DFT results

- cubic germanium (Ge) (Fd3̄m), phosphorus replacing germanium at the Shockley partial of 90° character, Burgers vector 1/6⟨112⟩, line along ⟨110⟩, glide plane (111), core structure: glide set, with the single-period reconstruction, one defect per 16.1 Å of line: HSE06 on r²SCAN geometries (remark: the same calculation in r2SCAN missed its lab check in Si; an electronic state is unsure) Eb to the dislocation (Eb > 0 attractive), EF − E_VBM = 0.04 eV 0.40 eV, Eb to the dislocation (Eb > 0 attractive), EF − E_VBM = 0.61 eV 0.89 eV
- cubic gallium phosphide (GaP) (F4̄3m), interstitial H at the core of the pure-edge Lomer dislocation with Ga core atoms, Burgers vector 1/2⟨110⟩, line along ⟨110⟩, glide plane (001), core structure: 5/7 ring, one defect per 15.4 Å of line: r2SCAN (remark: this method missed its lab check in Si; includes the potential of a charged line, which depends on the cell; the crystal between the cell's cores is strongly sheared) Eb to the dislocation (Eb > 0 attractive), EF − E_VBM = 0.34 eV 1.68 eV, Eb to the dislocation (Eb > 0 attractive), EF − E_VBM = 1.14 eV 1.46 eV
- InP (F-43m), Ti on In's site at the In core of the 90° Shockley partial, Burgers vector 1/6⟨112⟩, line along ⟨110⟩, glide plane (111), core structure: glide set, with the double-period reconstruction, one defect per 16.7 Å of line: r2SCAN (remark: this method missed its lab check in Si; includes the potential of a charged line, which depends on the cell) dislocation binding energy (positive = attractive), EF at 64% of the gap above the VBM, charge +1 at the core and 0 in the bulk 0.61 eV, defect–dislocation binding energy for q = +1, positive for attraction 0.61 eV
- cubic silicon carbide (SiC) (F4̄3m), nitrogen on the silicon site at the undissociated screw dislocation, Burgers vector 1/2⟨110⟩, line along ⟨110⟩, core structure: glide set, reconstructed with a double period, one defect per 12.3 Å of line: HSE06 on r²SCAN geometries (remark: the same calculation in r2SCAN missed its lab check in Si; the core shifts or is rebuilt, so it depends on the defects' spacing) Eb to the dislocation (Eb > 0 attractive), EF − E_VBM = 0.49 eV 2.93 eV, Eb to the dislocation (Eb > 0 attractive), EF − E_VBM = 2.23 eV 3.15 eV
- cubic gallium arsenide (GaAs) (F4̄3m), Si on the As sublattice at the Ga-terminated core of the Frank partial dislocation of vacancy character, 1/3⟨111⟩ partial dislocation, line along ⟨110⟩, fault in the (111) plane, core configuration of lowest energy found, periodic images of the defect 16.0 Å apart along the line: r2SCAN (remark: this method missed its lab check in Si; includes the potential of a charged line, which depends on the cell) Eb to the dislocation (Eb > 0 attractive), EF − E_VBM = 0.09 eV 0.29 eV, Eb to the dislocation (Eb > 0 attractive), EF − E_VBM = 0.85 eV 0.24 eV
- AlAs (F-43m), C on As's site at the Al core of the 30° Shockley partial, Burgers vector 1/6⟨112⟩, line along ⟨110⟩, glide plane (111), core structure: glide set, with its core atoms paired along the line, one defect per 16.1 Å of line: r2SCAN (remark: this method missed its lab check in Si; includes the potential of a charged line, which depends on the cell) Eb to the dislocation (Eb > 0 attractive), EF − E_VBM = 0.69 eV 0.99 eV, Eb to the dislocation (Eb > 0 attractive), EF − E_VBM = 1.4 eV 0.15 eV
- cubic silicon (Si) (Fd3̄m), Au interstitial at the 90° Shockley partial dislocation, Burgers vector 1/6⟨112⟩, line along ⟨110⟩, glide plane (111), core structure: glide set, with the double-period reconstruction, one defect per 15.4 Å of line: HSE06 on r²SCAN geometries (remark: the same calculation in r2SCAN missed its lab check) Eb to the dislocation (Eb > 0 attractive), EF − E_VBM = 0.09 eV 1.45 eV, Eb to the dislocation (Eb > 0 attractive), EF − E_VBM = 0.97 eV 1.70 eV
- W (Im-3m), Ir on W's site at the 1/2⟨111⟩ 71° mixed dislocation, Burgers vector 1/2⟨111⟩, line along ⟨111⟩, glide plane (110), one defect per 8.2 Å of line: PBEsol (remark: the same calculation in r2SCAN missed its lab check) defect–dislocation interaction energy, with attraction counted as positive 1.28 eV
- cubic silver (Ag) (Fm3̄m), substitutional Zr on the Ag site at the 1/2⟨110⟩ edge dislocation, b = 1/2⟨110⟩, line direction ⟨112⟩, slip plane (111), defect spacing of 9.9 Å along the line: PBEsol (remark: the same calculation in r2SCAN missed its lab check) defect–dislocation interaction energy, with attraction counted as positive 0.12 eV
- cubic platinum (Pt) (Fm3̄m), substitutional Hf on the Pt site at the 1/2⟨110⟩ edge dislocation, b = 1/2⟨110⟩, line direction ⟨112⟩, slip plane (111), defect spacing of 9.6 Å along the line: r²SCAN on PBEsol geometries (remark: this method missed its lab check in other metals) defect–dislocation interaction energy, with attraction counted as positive 0.37 eV
- cubic aluminum antimonide (AlSb) (F4̄3m), Sb-site S in the core of the 30° Sb-core Shockley partial, Burgers vector 1/6⟨112⟩, line along ⟨110⟩, glide plane (111), core structure: glide set, with its core atoms paired along the line, one defect per 17.5 Å of line: r2SCAN (remark: this method missed its lab check in Si; includes the potential of a charged line, which depends on the cell) Eb to the dislocation (Eb > 0 attractive), EF − E_VBM = 0.14 eV 0.42 eV, Eb to the dislocation (Eb > 0 attractive), EF − E_VBM = 0.78 eV 1.70 eV
- cubic boron arsenide (BAs) (F4̄3m), B-site Cd in the core of the 30° B-core Shockley partial, Burgers vector 1/6⟨112⟩, line along ⟨110⟩, glide plane (111), core structure: glide set, with its core atoms paired along the line, one defect per 13.5 Å of line: r2SCAN (remark: this method missed its lab check in Si; includes the potential of a charged line, which depends on the cell) defect–dislocation binding energy for q = +1, positive for attraction 1.59 eV
- cubic carbon (C) (Fd3̄m), oxygen replacing carbon at the Frank partial dislocation bordering an inserted extra plane, Burgers vector 1/3⟨111⟩, line along ⟨110⟩, fault plane (111), core structure: 5/7 ring, with every atom fourfold, one defect per 10.1 Å of line: dielectric-dependent r²SCAN hybrid on r²SCAN geometries (remark: the same calculation in r2SCAN missed its lab check in Si) defect–dislocation binding energy for q = 0, positive for attraction 4.76 eV
- hexagonal gallium nitride (GaN) (P6₃mc), gallium vacancy at a perfect basal screw dislocation, Burgers vector 1/3⟨11-20⟩, line along ⟨11-20⟩, core structure: shuffle set, in the middle of a six-membered ring, one defect per 12.7 Å of line: r2SCAN (remark: this method missed its lab check in Si; the core shifts or is rebuilt, so it depends on the defects' spacing) Eb to the dislocation (Eb > 0 attractive), EF − E_VBM = 0.16 eV 4.33 eV, Eb to the dislocation (Eb > 0 attractive), EF − E_VBM = 2.15 eV 2.05 eV